DFT results

Pt2Ta2HfS10 in P-1, triclinic, neutral platinum self-interstitial, 30-atom supercell
functional: r²SCAN+D3(BJ)
average DOS within approximately ±0.4 eV of the Fermi level: 0.297 states/eV per atom

BaSr3In4P4 in I4mm
functional: HSE06
calculated energy gap: 0.0 eV